| Compound | Space group | System | Functional | Remark | Result |
|---|---|---|---|---|---|
| HCuTlSeO5 | P21/m | - | hybrid DFT (HSE06) | not the ground state; doubtful | calculated max. energy gap near E<sub>F</sub> 3.622 eV |
| RbMnVBr6 | P312 | (11-20) surface, 13.3 Å film | GAM | doubtful: it includes the strain energy of another functional's geometry | surface energy per unit area 0.06 J/m² |
| AuCs<sub>2</sub>As | Cmcm, orthorhombic | neutral As monovacancy (VAs), 32-atom simulation cell | DFT (r2SCAN) | doubtful: the moment doesn't fit the electron count, so bands are partly filled on this k-mesh | total spin magnetic moment of the cell 0.695 Bohr magnetons; maximum site-projected spin moment 0.032 Bohr magnetons |
| Mo<sub>8</sub>W | I4/mmm, tetragonal | (100) facet, film 9.4 angstroms in thickness | HISS | - | N(E) within ~0.2 eV of E<sub>F</sub> 0.640 states/eV per atom |
| Sn<sub>2</sub>TaBa<sub>3</sub>O<sub>9</sub> | P4/mmm, tetragonal | N-for-O substitution (NO) (site 4 of 4), on 1 of 18 sublattice sites | hybrid DFT (HSE06) | - | N(E) within ~0.4 eV of E<sub>F</sub> 0.039 states/eV per atom |
| Ga<sub>2</sub>ZnY<sub>3</sub> | P4/mmm, tetragonal | (110) facet, film 5.0 angstroms in thickness | DFT (r2SCAN) | - | surface energy per unit area 1.14 J/m² |
| Pd2CuIn | P4/mmm | neutral Cu vacancy, 32-atom cell | DFT (PBEsol) | - | N(E) within ~0.4 eV of E<sub>F</sub> 0.266 states/eV per atom |
| OsW<sub>3</sub>S<sub>4</sub> | P-1, triclinic | - | DFT (LDA) | doubtful: it includes the strain energy of another functional's geometry | heat of formation -0.35 eV atom⁻¹ |
| AlSc<sub>2</sub>Y<sub>3</sub>N<sub>6</sub> | C2/m, monoclinic | (010) facet, film 4.9 angstroms in thickness | hybrid DFT (HSE06) | - | EA 2.46 eV |
| SnMn | P6/mmm, hexagonal | (10-11) facet, film 7.4 angstroms in thickness | optB86b-vdW | - | WF 4.48 eV |
| Ga<sub>3</sub>InP<sub>3</sub>Sb | P3m1, trigonal | (11-20) facet, film 10.1 angstroms in thickness | DFT (LDA) | doubtful: it includes the strain energy of another functional's geometry | surface energy per unit area 0.61 J/m² |
| GaCuSrSi<sub>2</sub> | I-4m2, tetragonal | (100) facet, film 8.5 angstroms in thickness | DFT (PBEsol) | - | WF 3.66 eV |
| MoWTa<sub>2</sub>C<sub>4</sub> | P3m1, trigonal | (11-20) facet, film 5.9 angstroms in thickness | r2SCAN+SOC | - | WF 4.28 eV |
| Ni<sub>4</sub>Pt<sub>2</sub>Pd<sub>2</sub>SiGe<sub>3</sub> | Pm, monoclinic | - | N12 | doubtful: it includes the strain energy of another functional's geometry | heat of formation -0.65 eV atom⁻¹ |
| CdZnLi<sub>4</sub>Ge<sub>2</sub>S<sub>8</sub> | Amm2, orthorhombic | - | DFT (r2SCAN) | - | mean interatomic distance between zinc and its 4 nearest neighbouring atoms 2.386 Å |
| Ga2Te5 | I4/m | Au substituting for Te (4-fold site), 1 in 20 | DFT (r2SCAN) | - | unit-cell edge length a 8.092 Å; c 6.916 Å; mean dopant–neighbour distance over the 4 closest atoms 2.817 Å; ΔV<sub>atom</sub>/V<sub>atom</sub> -1.482 % |